Computed values

| formula | system | theory | remark | s-projected atomic spin population (PAW sphere) [electrons] | p-projected spin density integrated over the atomic PAW sphere [electrons] | d-orbital spin population in the atom's PAW sphere [electrons] |
|---|---|---|---|---|---|---|
| amorphous InGaZnO4 (a-InGaZnO4) | In atom (neighbours O at 2.08, 2.10, 2.14, 2.17 and 2.20 Å; nearest metal Ga at 3.04 Å; 5.9 Å from the defect) at an O vacancy holding one H (charge 0; as H on metal; the missing O was bonded to 1 In, 1 Ga and 1 Zn; nearest metals Ga at 1.8 Å, In at 2.0 Å, Zn at 2.5 Å, Zn at 2.8 Å and Ga at 3.6 Å) | HSE06 on r²SCAN geometries | a learned potential made the glass; it may ionize in a larger cell; this form is never the stable one in HSE06 | 0.003 | 0.001 | 0.000 |